Zn-In compound Zn2In3 (space group P-3m1)
functional: DFT (r2SCAN)
ρ_0 × λ (∥ c): 7.901 10⁻¹⁶ Ω m²